{"compound": "β-Si3N4", "space_group": "#176", "system": "pair made of a Si monovacancy and interstitial O, charge -3, spin 1/2, about Cs symmetry, nucleus: N with 1 O at 1.33 Å and 2 Si at 1.75 Å, 1.33 Å from the atom with the most spin", "method": "DFT-HSE06", "principal component of A(¹⁴N) with the smallest absolute value [MHz]": 7.62, "intermediate-magnitude principal value of the ¹⁴N hyperfine tensor [MHz]": 7.67, "¹⁴N hyperfine A-tensor eigenvalue with the largest absolute value [MHz]": 51.8, "core spin-polarisation contribution to the ¹⁴N Fermi contact term [MHz]": -13.6}